formula  case  method  remark  result
gaseous Cu(nacnac)(OH2)  name: aqua(N,N'-dimethyl-2,4-pentanediiminato)copper  PBE0-D3(BJ)//ωB97X-D3(BJ)  not checked against measurements  ionisation energy (vertical) 6.17 eV
gaseous SiF3(iPr-amd)  name: (N,N'-diisopropylacetamidinato)trifluorosilane  PBE0-D3(BJ)//ωB97X-D3(BJ)  not checked against measurements  ionisation energy (vertical) 8.38 eV; IP_ad 8.05 eV
gaseous BH2(NiPr2)  name: (diisopropylamino)borane  r²SCAN-D4//ωB97X-D3(BJ)  this method's mean absolute error is over its lab check's limit  ionisation energy (vertical) 8.84 eV
gaseous BMe2(OPh)  name: dimethyl(phenoxy)borane  ωB97M-V//ωB97X-D3(BJ)  not checked against measurements  ionisation energy (vertical) 8.79 eV; IP_ad 8.28 eV